DFT results

According to r2SCAN+U, CoTaNbO6 (space group P4_2nm, no. 102) has a ΔHf of -2.7 eV atom⁻¹.